Calculated properties

r2SCAN meta-GGA gives ZrN (zirconium nitride) (space group P63/mmc, #194) (rich: N) a surface energy of the easiest face's energetically favored termination at the upper limit of the N chemical potential of 1.78 J/m^2 and a work function Φ for the most stable facet and termination at the N-rich limit of 3.58 eV.
DFT (PBEsol) predicts that Nb2WRe5N12 (space group Amm2, #38) (rich: N) has a surface energy of the easiest face's energetically favored termination at the upper limit of the N chemical potential of 0.62 J/m^2 and a work function Φ for the most stable facet and termination at the N-rich limit of 7.26 eV.
r2SCAN meta-GGA predicts that Al6Mo8ReN18 (space group Amm2) (rich: N) has a surface energy of the easiest face's energetically favored termination at the upper limit of the N chemical potential of 0.92 J/m^2.